Calculated properties

An aluminum interstitial in AlRh (Pm-3m) ((Al-Al)_Al dumbbell interstitial, ~⟨01-1⟩ orientation) was studied in PBEsol + dilute-defect thermodynamics (remark: not checked against measurements), where its effective formation energy at 300 °C in the stoichiometric crystal equals 7.79 eV, its Arrhenius formation energy at 300 °C in Al-rich material (0.2 at.% excess Al) equals 6.86 eV and its Arrhenius formation energy at 300 °C in Rh-rich material (0.2 at.% excess Rh) equals 8.75 eV.
Within RPBE + dilute-defect thermodynamics, a hafnium-on-silicon antisite in HfSi2 (Cmcm) (Wyckoff multiplicity 4, site symmetry m2m, lowest such form found) (remark: not checked against measurements) is found to have an effective formation energy at 300 °C in the stoichiometric crystal of 3.08 eV, an Arrhenius formation energy at 300 °C in Hf-rich material (0.2 at.% excess Hf) of 1.38 eV and an Arrhenius formation energy at 300 °C in Si-rich material (0.2 at.% excess Si) of 3.93 eV.
Within PBEsol + dilute-defect thermodynamics, Al on Ni's site paired with interstitial Ni in NiAl (Pm-3m) (lowest such form found) (remark: not checked against measurements) is found to have an effective formation energy at 300 °C in the stoichiometric crystal of 5.41 eV, an Arrhenius formation energy at 300 °C in Al-rich material (0.2 at.% excess Al) of 4.75 eV and an Arrhenius formation energy at 300 °C in Ni-rich material (0.2 at.% excess Ni) of 5.75 eV.
Ti on Si's site in TiSi (Pnma) was studied in PBEsol + dilute-defect thermodynamics (remark: not checked against measurements), where its effective formation energy at 300 °C in the stoichiometric crystal equals 3.33 eV, its Arrhenius formation energy at 300 °C in Si-rich material (0.2 at.% excess Si) equals 6.70 eV and its Arrhenius formation energy at 300 °C in Ti-rich material (0.2 at.% excess Ti) equals 0.00 eV.
A silicon vacancy in CoSi (P2_13) was studied in RPBE + dilute-defect thermodynamics (remark: the same calculation in r2SCAN missed its lab check on diffusion in compounds), where its effective formation energy at 300 °C in the stoichiometric crystal equals 1.54 eV, its Arrhenius formation energy at 300 °C in Co-rich material (0.2 at.% excess Co) equals 0.97 eV and its Arrhenius formation energy at 300 °C in Si-rich material (0.2 at.% excess Si) equals 2.68 eV.
Within r2SCAN + dilute-defect thermodynamics, Si vacancy in RuSi (Pm-3m) (remark: this method missed its lab check on diffusion in compounds) is found to have an effective formation energy at 300 °C in the stoichiometric crystal of 0.46 eV, an Arrhenius formation energy at 300 °C in Ru-rich material (0.2 at.% excess Ru) of 0.01 eV and an Arrhenius formation energy at 300 °C in Si-rich material (0.2 at.% excess Si) of 0.90 eV.
A silicon interstitial in Ti5Si3 (P6_3/mcm) (most favourable hollow-site position identified, excluding dumbbell configurations) was studied in r2SCAN + dilute-defect thermodynamics (remark: not checked against measurements; uses lower magnetic states in which it wasn't relaxed), where its effective formation energy at 300 °C in the stoichiometric crystal equals 1.61 eV, its Arrhenius formation energy at 300 °C in Si-rich material (0.2 at.% excess Si) equals 0.00 eV and its Arrhenius formation energy at 300 °C in Ti-rich material (0.2 at.% excess Ti) equals 2.61 eV.
Al vacancy in Zr3Al (Pm-3m) was studied in PBEsol + dilute-defect thermodynamics (remark: the same calculation in r2SCAN missed its lab check on diffusion in compounds), where its effective formation energy at 300 °C in the stoichiometric crystal equals 2.26 eV, its Arrhenius formation energy at 300 °C in Al-rich material (0.2 at.% excess Al) equals 2.92 eV and its Arrhenius formation energy at 300 °C in Zr-rich material (0.2 at.% excess Zr) equals 1.60 eV.
Within RPBE + dilute-defect thermodynamics, a copper-on-aluminum antisite in Al2Cu (I4/mcm) (remark: not checked against measurements) is found to have an effective formation energy at 300 °C in the stoichiometric crystal of 0.58 eV, an Arrhenius formation energy at 300 °C in Al-rich material (0.2 at.% excess Al) of 1.15 eV and an Arrhenius formation energy at 300 °C in Cu-rich material (0.2 at.% excess Cu) of 0.00 eV.
Interstitial Sc in ScSi (Cmcm) (in an open site, not as a dumbbell, lowest such form found) was studied in PBEsol + dilute-defect thermodynamics (remark: not checked against measurements), where its effective formation energy at 300 °C in the stoichiometric crystal equals 5.45 eV, its Arrhenius formation energy at 300 °C in Sc-rich material (0.2 at.% excess Sc) equals 3.34 eV and its Arrhenius formation energy at 300 °C in Si-rich material (0.2 at.% excess Si) equals 6.76 eV.
Within r2SCAN + dilute-defect thermodynamics, an aluminum vacancy in NbAl3 (I4/mmm) (Strukturbericht D022, Wyckoff position of multiplicity 4, point symmetry -4m2) (remark: this method missed its lab check on diffusion in compounds) is found to have an effective formation energy at 300 °C in the stoichiometric crystal of 2.53 eV, an Arrhenius formation energy at 300 °C in Al-rich material (0.2 at.% excess Al) of 3.15 eV and an Arrhenius formation energy at 300 °C in Nb-rich material (0.2 at.% excess Nb) of 2.07 eV.
An aluminum vacancy in TiAl2 (Cmmm) (mmm site (multiplicity 2), lowest such form found, a shorter than b) was studied in RPBE + dilute-defect thermodynamics (remark: the same calculation in r2SCAN missed its lab check on diffusion in compounds), where its effective formation energy at 300 °C in the stoichiometric crystal equals 1.58 eV, its Arrhenius formation energy at 300 °C in Al-rich material (0.2 at.% excess Al) equals 1.94 eV and its Arrhenius formation energy at 300 °C in Ti-rich material (0.2 at.% excess Ti) equals 1.23 eV.
Interstitial Pd in PdAl (P213) (in an open site, not as a dumbbell, lowest such form found) was studied in RPBE + dilute-defect thermodynamics (remark: not checked against measurements), where its effective formation energy at 300 °C in the stoichiometric crystal equals 3.10 eV, its Arrhenius formation energy at 300 °C in Al-rich material (0.2 at.% excess Al) equals 3.82 eV and its Arrhenius formation energy at 300 °C in Pd-rich material (0.2 at.% excess Pd) equals 2.38 eV.
Within PBEsol + dilute-defect thermodynamics, a silicon vacancy in VSi2 (P6_222) (remark: the same calculation in r2SCAN missed its lab check on diffusion in compounds) is found to have an effective formation energy at 300 °C in the stoichiometric crystal of 2.21 eV, an Arrhenius formation energy at 300 °C in Si-rich material (0.2 at.% excess Si) of 3.27 eV and an Arrhenius formation energy at 300 °C in V-rich material (0.2 at.% excess V) of 1.52 eV.
A silicon interstitial in Ni3Si (Pm-3m) (Si-Ni dumbbell on the Ni site, approximately along ⟨100⟩) was studied in PBEsol + dilute-defect thermodynamics (remark: not checked against measurements; uses lower magnetic states in which it wasn't relaxed), where its effective formation energy at 300 °C in the stoichiometric crystal equals 4.44 eV, its Arrhenius formation energy at 300 °C in Ni-rich material (0.2 at.% excess Ni) equals 5.33 eV and its Arrhenius formation energy at 300 °C in Si-rich material (0.2 at.% excess Si) equals 3.55 eV.
Within PBEsol + dilute-defect thermodynamics, interstitial Lu in Al2Lu (Fd-3m) (in an open site, not as a dumbbell, lowest such form found) (remark: not checked against measurements) is found to have an effective formation energy at 300 °C in the stoichiometric crystal of 5.80 eV, an Arrhenius formation energy at 300 °C in Al-rich material (0.2 at.% excess Al) of 6.80 eV and an Arrhenius formation energy at 300 °C in Lu-rich material (0.2 at.% excess Lu) of 4.81 eV.
A silicon vacancy in TiSi2 (Cmcm) (Wyckoff multiplicity 4, site symmetry m2m, lowest such form found) was studied in r2SCAN + dilute-defect thermodynamics (remark: this method missed its lab check on diffusion in compounds), where its effective formation energy at 300 °C in the stoichiometric crystal equals 0.90 eV, its Arrhenius formation energy at 300 °C in Si-rich material (0.2 at.% excess Si) equals 1.35 eV and its Arrhenius formation energy at 300 °C in Ti-rich material (0.2 at.% excess Ti) equals 0.06 eV.
Al on Ni's site in Al3Ni (Pnma) was studied in PBEsol + dilute-defect thermodynamics (remark: not checked against measurements), where its effective formation energy at 300 °C in the stoichiometric crystal equals 1.61 eV, its Arrhenius formation energy at 300 °C in Al-rich material (0.2 at.% excess Al) equals 0.20 eV and its Arrhenius formation energy at 300 °C in Ni-rich material (0.2 at.% excess Ni) equals 2.66 eV.
Within r2SCAN + dilute-defect thermodynamics, Ru on Si's site in Ru2Si (Pnma) (remark: not checked against measurements) is found to have an effective formation energy at 300 °C in the stoichiometric crystal of 1.06 eV, an Arrhenius formation energy at 300 °C in Ru-rich material (0.2 at.% excess Ru) of 0.00 eV and an Arrhenius formation energy at 300 °C in Si-rich material (0.2 at.% excess Si) of 2.13 eV.
Within r2SCAN + dilute-defect thermodynamics, a silicon-on-calcium antisite in CaSi2 (R-3m) (remark: not checked against measurements) is found to have an effective formation energy at 300 °C in the stoichiometric crystal of 1.89 eV, an Arrhenius formation energy at 300 °C in Ca-rich material (0.2 at.% excess Ca) of 4.85 eV and an Arrhenius formation energy at 300 °C in Si-rich material (0.2 at.% excess Si) of 0.41 eV.
Within r2SCAN + dilute-defect thermodynamics, a nickel interstitial in Al3Ni5 (Cmmm) (Ni-Ni dumbbell on Ni site, roughly along ⟨010⟩, a < b setting) (remark: not checked against measurements) is found to have an effective formation energy at 300 °C in the stoichiometric crystal of 3.80 eV, an Arrhenius formation energy at 300 °C in Al-rich material (0.2 at.% excess Al) of 3.96 eV and an Arrhenius formation energy at 300 °C in Ni-rich material (0.2 at.% excess Ni) of 3.63 eV.
Interstitial Zr in ZrAl (Cmcm) (in an open site, not as a dumbbell, lowest such form found) was studied in PBEsol + dilute-defect thermodynamics (remark: not checked against measurements), where its effective formation energy at 300 °C in the stoichiometric crystal equals 3.43 eV, its Arrhenius formation energy at 300 °C in Al-rich material (0.2 at.% excess Al) equals 4.01 eV and its Arrhenius formation energy at 300 °C in Zr-rich material (0.2 at.% excess Zr) equals 2.86 eV.
Within RPBE + dilute-defect thermodynamics, an aluminum vacancy in Al3Pd2 (P-3m1) (Wyckoff site with 1 equivalent positions per conventional cell, oriented site-symmetry symbol -3m.) (remark: the same calculation in r2SCAN missed its lab check on diffusion in compounds) is found to have an effective formation energy at 300 °C in the stoichiometric crystal of 1.69 eV, an Arrhenius formation energy at 300 °C in Al-rich material (0.2 at.% excess Al) of 1.89 eV and an Arrhenius formation energy at 300 °C in Pd-rich material (0.2 at.% excess Pd) of 1.35 eV.
Within PBEsol + dilute-defect thermodynamics, Al vacancy in Al4Ca (I4/mmm) (site of multiplicity 4 and symmetry -4m2) (remark: the same calculation in r2SCAN missed its lab check on diffusion in compounds) is found to have an effective formation energy at 300 °C in the stoichiometric crystal of 0.50 eV, an Arrhenius formation energy at 300 °C in Al-rich material (0.2 at.% excess Al) of 0.60 eV and an Arrhenius formation energy at 300 °C in Ca-rich material (0.2 at.% excess Ca) of -0.01 eV.